Computed values

PET-MAD-S 1.6 (machine-learned potential) gives Hf2ZrTiSi4 [Pm] (+0.75% shear strain between [010] and [001]) an E_strain of 0.346 meV atom⁻¹ and a τ of 0.936 GPa.

PET-OMAD-S (machine-learned potential) gives a sheet of NbSe2 (+1% uniaxial strain along a shortest lattice vector) an E_strain of 0.569 meV atom⁻¹ and an in-plane uniaxial stress (+ tensile, − compressive) of 0.555 N/m.

DFT-PBEsol predicts that Ga3AlAsSb3 [R3m] (+3% biaxial strain in the (0001) plane, other dimensions held) has an E_strain of 19.20 meV atom⁻¹ and an average in-plane stress (σxx + σyy)/2 (tensile > 0) of 3.611 GPa.

PET-OMat-S (machine-learned potential) gives TaNb₂VO₁₀ [Amm2] (biaxially strained by +2% in the (100) plane) an E_strain of 8.779 meV atom⁻¹ and an average in-plane stress (σxx + σyy)/2 (tensile > 0) of 3.921 GPa.

DFT-PBE gives rocksalt NaF (uniaxially strained by +1% along [110]) an E_strain of 0.136 meV atom⁻¹ and a uniaxial stress (tension positive) of 0.684 GPa.

MACE-MPA-0 (machine-learned potential) predicts that HfTa₂NbO₈ [Imm2] (+1.6% biaxial strain parallel to (100), zero out-of-plane strain) has an E_strain of 10.88 meV atom⁻¹ and an average in-plane stress (σxx + σyy)/2 (tensile > 0) of 8.532 GPa.

PET-MAD-S 1.6 (machine-learned potential) predicts that CuPt-ordered InAs₀.₅Sb₀.₅ (under +2.4% shear between [11̄00] and [112̄0]) has an E_strain of 1.129 meV atom⁻¹ and a τ of 0.524 GPa.

MACE-MPA-0 (machine-learned potential) predicts that VPtTe₄ [P2/m] (+2.4% biaxial strain parallel to (001), zero out-of-plane strain) has an E_strain of 6.638 meV atom⁻¹ and an average in-plane stress (σxx + σyy)/2 (tensile > 0) of 1.513 GPa.

rigid-ion Morse (force field) predicts that ordered Sn₀.₂₅Ge₀.₅Si₀.₂₅O₂ [C2/m] (biaxially strained by +1% in the (001) plane) has an E_strain of 2.904 meV atom⁻¹ and an average in-plane stress (σxx + σyy)/2 (tensile > 0) of 4.714 GPa.

PBE+D3 predicts that MgGeN2 [P3m1] (+1.6% uniaxial strain along [0001]) has an E_strain of 2.416 meV atom⁻¹ and a uniaxial stress (tension positive) of 4.089 GPa.

DFT (LDA) predicts that Li₂GeS₃ [Cc] (under +3.38% shear between [001] and [010]) (remark: doubtful: it includes the strain energy of another functional's geometry) has an E_strain of 1.454 meV atom⁻¹.

DFT-PBE predicts that InP (biaxially strained by -1.2% in the (110) plane) has an E_strain of 3.301 meV atom⁻¹ and an average in-plane stress (σxx + σyy)/2 (tensile > 0) of -1.494 GPa.

PET-OMAD-S (machine-learned potential) gives Hf2Zr2WC5 [R-3m] (-0.5% biaxial strain in the (0001) plane) an E_strain of 0.925 meV atom⁻¹ and an average in-plane stress (σxx + σyy)/2 (tensile > 0) of -2.509 GPa.

PET-MAD-S 1.6 (machine-learned potential) gives ordered BaZr₀.₅Ti₀.₅O₃ [P4mm] (uniaxially strained by +1% along [100]) an E_strain of 1.088 meV atom⁻¹ and a uniaxial stress (tension positive) of 2.470 GPa.

DFT-r2SCAN predicts that TlPbI₃ [Cmcm] (under +4.5% shear between [001] and [100]) has an E_strain of 1.818 meV atom⁻¹ and a τ of 0.304 GPa.

vdW-DF predicts that Ti₂Ta₂NbCo₅ [P4/mmm] (biaxially strained by -3% in the (110) plane) (remark: doubtful) has an E_strain of 15.84 meV atom⁻¹.

SevenNet-l3i5 (machine-learned potential) predicts that SnSi4C5 [P3m1] (+1.5% biaxial strain in the (0001) plane, other dimensions held) has an E_strain of 8.181 meV atom⁻¹ and an average in-plane stress (σxx + σyy)/2 (tensile > 0) of 7.301 GPa.

PET-OMat-S (machine-learned potential) gives PbSi₄C₅ [R3m] (uniaxially strained by -0.5% along [0001]) an E_strain of 0.401 meV atom⁻¹ and a uniaxial stress (tension positive) of -2.137 GPa.

PET-OMAD-S+D3(BJ) (machine-learned potential) predicts that BaPbSn2O6 [Amm2] (+1% biaxial strain in the (001) plane, other dimensions held) has an E_strain of 2.986 meV atom⁻¹ and an average in-plane stress (σxx + σyy)/2 (tensile > 0) of 3.415 GPa.

PET-OMat-S (machine-learned potential) predicts that a nanosheet of HfTaSe₄ (uniaxial strain εyy = -2%, y in-plane and ⊥ shortest lattice vector) has an E_strain of 3.411 meV atom⁻¹ and an in-plane uniaxial stress (+ tensile, − compressive) of -1.488 N/m.

PET-OMAD-S (machine-learned potential) gives a nanosheet of GeSb₂Te₄ (uniaxial strain εyy = +1%, y in-plane and ⊥ shortest lattice vector) an E_strain of 0.361 meV atom⁻¹ and an in-plane uniaxial stress (+ tensile, − compressive) of 0.538 N/m.

PET-MAD-S 1.6 (machine-learned potential) gives NiCu₄ [C2/m] (biaxially strained by -1% in the (100) plane) an E_strain of 1.800 meV atom⁻¹ and an average in-plane stress (σxx + σyy)/2 (tensile > 0) of -2.594 GPa.

MACE-MPA-0 (machine-learned potential) predicts that ZnPdO₂ [Pmna] (biaxially strained by -1% in the (010) plane) has an E_strain of 1.229 meV atom⁻¹ and an average in-plane stress (σxx + σyy)/2 (tensile > 0) of -1.565 GPa.

DFT-PBEsol gives Ba₂TiSnO₆ [P4/mmm] (-2.25% biaxial strain parallel to (110), zero out-of-plane strain) (remark: doubtful) an E_strain of 18.85 meV atom⁻¹.

DFT-PBEsol predicts that B20 CoSi (uniaxially strained by -4.5% along [110]) has an E_strain of 24.33 meV atom⁻¹.

CHGNet 0.3.0 (machine-learned potential) predicts that PtPdSi2 [Pmn21] (+3.38% shear strain between [001] and [100]) has an E_strain of -1.869 meV atom⁻¹ and a τ of -0.182 GPa.

SevenNet-l3i5 (machine-learned potential) predicts that ZrGe2SiO8 [C2] (-3% biaxial strain in the (001) plane) has an E_strain of 2.753 meV atom⁻¹ and an average in-plane stress (σxx + σyy)/2 (tensile > 0) of -0.794 GPa.

EAM (force field) predicts that CuCo₂Ni [Pmm2] (under +3.38% shear between [100] and [001]) has an E_strain of 2.550 meV atom⁻¹ and a τ of 2.130 GPa.

EAM (force field) predicts that ordered W₀.₅Mo₀.₅Co₃ [P6̄m2] (under +5.4% shear between [11̄00] and [0001]) has an E_strain of -23.24 meV atom⁻¹ and a τ of 2.029 GPa.

MACE-MPA-0 (machine-learned potential) predicts that YScO3 [Pnma] (+4.5% biaxial strain in the (001) plane) has an E_strain of 41.59 meV atom⁻¹ and an average in-plane stress (σxx + σyy)/2 (tensile > 0) of 11.03 GPa.

PET-MAD-S 1.6+D3(BJ) (machine-learned potential) gives HfZr2S3Se3 [P3m1] (-1.5% uniaxial strain along [11-20]) an E_strain of 2.103 meV atom⁻¹ and a uniaxial stress (tension positive) of -1.880 GPa.

SevenNet-l3i5 (machine-learned potential) predicts that a nanosheet of TaWSe₄ (uniaxial strain εyy = +0.5%, y in-plane and ⊥ shortest lattice vector) has an E_strain of 0.178 meV atom⁻¹ and an in-plane uniaxial stress (+ tensile, − compressive) of 0.332 N/m.